First-principles data

Within r2SCAN, a regular Si-O bond near the interface of SiO2 on GaN(1-100) (1.3 Å into the amorphous SiO2 from interface 1, total charge 0, reaction: among the atoms of Si-O + a free H atom, a step that forms O-H) (remark: one path at one site in one model; a more direct path may be much lower; only H's modes are counted; not checked against measurements) is found to have a ZPE correction to the forward barrier (H) of 0.007 eV, a ZPE correction to the forward barrier (D) of 0.005 eV, a zero-point energy correction to the reverse barrier for hydrogen of -0.237 eV, a zero-point contribution to the barrier of the back reaction with deuterium of -0.168 eV, a ZPE correction to ΔE_rxn with ordinary hydrogen (protium) of 0.244 eV and a zero-point energy correction to the reaction energy, with deuterium of 0.173 eV.